When a 2-atom Cu cluster on θ-TaN(0001), with a full layer of NH in the places of the next N (lowest flat-lying form) is calculated with GGA-PBEsol (remark: an idealized termination), the smallest Cu-Cu separation within the cluster is 2.48 angstrom, the d_min(N_surf) is 1.89 angstrom, the sum of the Bader charges of the cluster atoms is 0.90 e, the μ_spin(cluster), Hirshfeld is 0.0 μ_B and the adhesion energy of the cluster to the support, without cluster relaxation energy (positive = attractive) is 2.02 eV.
When Cu_4 cluster on the clean m-WO₃(001) surface (minimum-energy surface-parallel geometry) is calculated with r²SCAN+rVV10 (remark: the flat form isn't level), the smallest Cu-Cu separation within the cluster is 2.29 angstrom, the d_min(O_surf) is 1.84 angstrom, the sum of the Bader charges of the cluster atoms is 1.59 e, the μ_spin(cluster), Hirshfeld is 0.0 μ_B and the adhesion energy of the cluster to the support, without cluster relaxation energy (positive = attractive) is 6.27 eV.